With PET-OMat-S (machine-learned potential), we obtain for ScMoFe4 [F-43m] an isotropic aggregate VP of 5.002 km s⁻¹, a polycrystalline shear wave velocity of 2.816 km s⁻¹ and a θD^el of 396.1 K.

Calculations on Nb2PtAu [I4/mmm] with DFT (PBEsol) yield a K0 of 227 GPa.

Calculations on Mg2HgGe [Fm-3m] with PET-OMAD-S (machine-learned potential) (remark: without LO-TO splitting) yield a highest optical phonon frequency at Γ of 188 cm⁻¹.

Calculations on SnHfO3 [R3m] with DFT (PBEsol) yield an enthalpy of formation of -2.56 eV atom⁻¹.